formula; case; theory; remark; result
fluorinated anatase TiO2(101), with 10.3 F per nm²; reaction Ti(hfac)* + F* + Hhfac(g) → Ti(hfac)2* + HF(g) at a top Ti atom (originally bonded to 4 O and 2 F), 1.16 nm² cell; rev-vdW-DF2//r²SCAN+rVV10; "not checked against measurements; a state may be metastable; crowded by its periodic images"; ΔE_rxn for the ligand-uptake step 0.95 eV
reaction EtCpH* → (EtCp)* + H* on Ni-terminated δ-Ni2Si(100) (axes b < a < c); EtCpH: 1-ethylcyclopentadiene; harmonic transition-state theory on RPBE//rev-vdW-DF2; -; "log10 of the forward rate coefficient in s⁻¹ at 200 °C 6.0; log10 of the forward rate coefficient in s⁻¹ at 300 °C 7.3; log10 of the forward rate coefficient in s⁻¹ at 400 °C 8.3; log10 of the reverse rate coefficient in s⁻¹ per surface site at 300 °C, for unit coverages of the reacting species 7.6; log10 of the fraction of gas-phase collisions with the surface that lead to reaction at 300 °C -5.3"